Task: estimate the r2SCAN meta-GGA result for Ca$_{2}$Ag$_{2}$In$_{3}$ [No. 12].
Answer: field gradient Vzz (Ca) -0.81 ×10²¹ V/m², field gradient's asymmetry (Ca) 0.55, quadrupole coupling size (Ca) 0.801 MHz, highest NQR line (Ca) 0.166 MHz, field gradient Vzz (Ag) 5.36 ×10²¹ V/m² and field gradient's asymmetry (Ag) 0.32

Q: What does r2SCAN meta-GGA give for NdGeBO$_{5}$ [No. 14]?
A: The field gradient Vzz (Ge) is -6.96 ×10²¹ V/m², the field gradient's asymmetry (Ge) is 0.53, the quadrupole coupling size (Ge) is 33.0 MHz, the highest NQR line (Ge) is 5.37 MHz, the field gradient Vzz (B) is -1.17 ×10²¹ V/m² and the field gradient's asymmetry (B) is 0.67.